First-principles data

Sr2Ru4Ge2AsP (Amm2) (-2% biaxial strain in the (100) plane) was studied in r²SCAN, where its theoretical E_gap equals 0.00 eV.

Within r²SCAN, TaNbAl (I4mm) is found to have a mean atomic volume of 17.4 Å3/atom.

LaIrAs (I41md) (-1% biaxial strain in the (100) plane) was studied in PET-MAD-S 1.6 (machine-learned potential), where its lowest ω_opt(Γ) (< 0 if imaginary) equals 33.10 cm⁻¹.

RuGa2 (#70) (+1.5% equibiaxial strain in (001)) was studied in SCAN+rVV10, where its total energy per atom referenced to zero strain equals 6.663 meV/atom and its average in-plane normal stress (+ tensile, − compressive) equals 4.449 GPa.

Within GGA-PBEsol, KNaOsO4 (#82) is found to have a formation enthalpy of -1.35 eV atom⁻¹.

Within PET-MAD-S 1.6 (machine-learned potential), Rb2NbSeBr3Cl2 (#42) is found to have a mean atomic volume of 31.3 Å3/atom.

TiMoSi4C6 (#25) was studied in HSE, where its theoretical E_gap equals 0.00 eV.

Within r²SCAN, Mn2RhB2 (#65) (applied [010]–[001] shear of +1.5%) is found to have a lowest ω_opt(Γ) (< 0 if imaginary) of 195.5 cm⁻¹.